DFT results

r2SCAN ΔSCF gives a Ga atom (neighbours O at 1.89, 1.96, 2.00 and 2.01 Å; H at 1.63 Å; nearest metal Ga at 2.96 Å; 1.63 Å from the defect) at interstitial H (charge -1; as H on metal; nearest metals Ga at 1.6 Å, Ga at 1.8 Å, Ga at 2.9 Å, Ga at 3.1 Å and In at 3.2 Å) in amorphous In-Ga-O with In:Ga = 1:2 (remark: not checked against measurements; a learned potential made the glass; usually not the lowest form at this charge; includes a lasting rearrangement of the glass; without the cell's charged background, about 0.2 eV higher per unit of positive charge) a core-level Ga 2p binding-energy shift (relative to its element's mean in the defect-free film) of -0.20 eV.